When the (0 1 0) surface plane of Cs₂PtGe₂ in #2 is calculated with r2SCAN+rVV10, the surface energy σ is 0.29 J/m^2.

We ran DFT-r2SCAN on the (0 0 1) surface plane of Hf₄GaGe in #97 and found that its surface energy σ is 2.12 J/m^2.

We ran r2SCAN+rVV10 on the (1 1 0) surface plane of MgCdSiS₄ in #82 and found that its surface energy σ is 0.60 J/m^2.

When the (1 0 1) surface plane of Ba₂Gd₂O₅ in #99 is calculated with r2SCAN+rVV10 (remark: may be polar), the surface energy σ is 0.91 J/m^2.